Simulation summary

A sheet of Sn3SSe5 (+2% biaxial strain in its plane) was studied in revPBE (remark: doubtful), where its electron affinity equals 4.95 eV.
ZrHfBaCaO6 (Pm) (under uniaxial strain of +3% in the [100] direction) was studied in HSE06@PBE, where its calculated energy gap equals 5.46 eV.
HfSSe (P3m1) (biaxial ε∥ = -3%, (0001) plane) was studied in rev-vdW-DF2, where its lowest zone-center optical phonon frequency (negative if imaginary) equals 102.8 cm-1.
AlTi2O4 (Fd-3m) was studied in GFN1-xTB (tight binding), where its V/N equals 9.4 A^3/atom.
beta-Ga2O3 (C2/m) was studied in DFT (PBEsol), where its unit-cell edge length a equals 12.28 Å, its b-axis length equals 3.050 Å, its lattice constant c equals 5.813 Å, its theoretical density equals 5.889 g cm⁻³, its average nearest-neighbour interatomic distance equals 1.868 Å and its lattice parameter β (conventional cell) equals 103.7 deg. In the lab, it shows a = 4.982, c = 13.433 Å (298 K, on the paper's own axes) and a density of 5.88 g/cm³ (β, X-ray density).
Within PBE+U, CuMgO2 (R-3m) is found to have a magnetic moment per atom of 0.25 μB/atom.
aragonite-type lanthanum orthoborate was studied in DFT (PBEsol), where its lowest zone-center optical phonon frequency (negative if imaginary) equals 100.6 cm-1.
SnZrSr2O6 (I4/m) was studied in DFT (PBE), where its calculated energy gap equals 3.59 eV.
Within DFT (PBEsol), HfZrGe2O8 (I-4) (-1.5% biaxial strain in the (001) plane) is found to have an average electron effective mass of 0.87 m_0.
Within DFT (PBEsol), TiO2-II (Pbcn) (-1.5% uniaxial strain along [001], other dimensions held) is found to have an energy relative to the unstrained structure of 2.709 meV/atom and a uniaxial stress σ (positive in tension) of -5.731 GPa.
AlRu2W (Fm-3m) was studied in DFT (PBEsol), where its theoretical density equals 12.26 g cm⁻³, its average nearest-neighbour interatomic distance equals 2.629 Å, its unit-cell edge length a equals 6.071 Å and its average nearest-neighbor distance at the 8-coordinate W site equals 2.629 Å.
Ti2CN (Cm) was studied in PET-OMat-S (machine-learned potential), where its E − E(C2/m ordering) equals 2.368 meV/atom.
Within BLYP, a free-standing 2D crystal of GaInSSe (remark: doubtful) is found to have an electron affinity of 4.76 eV.
ordered Mg0.5Zn0.5Se (P-4m2) (biaxial ε∥ = -0.5%, (100) plane) was studied in PET-MAD-S 1.6 (machine-learned potential), where its V/N equals 24.3 A^3/atom.
Within PET-OMat-S (machine-learned potential), GeSiCSn (Cm) (biaxial ε∥ = +0.75%, (100) plane) is found to have a V/N of 19.6 A^3/atom.
Within GW (G0W0@PBE), ScTaO4 (scandium orthotantalate) (P-4m2) is found to have a calculated energy gap of 3.80 eV.